DFT results

Zn4Mg2Se4STe (P1)
functional: GGA-PBEsol
bulk modulus: 57 GPa

Ti3N (P6322)
functional: HSE
bulk modulus: 181 GPa

Rb3Ag2I5 (rubidium silver iodide) (Immm)
functional: SevenNet-l3i5+D3(BJ) (machine-learned potential)
bulk modulus: 16 GPa

Al3P2As (Imm2)
functional: GGA-PBEsol
bulk modulus: 82 GPa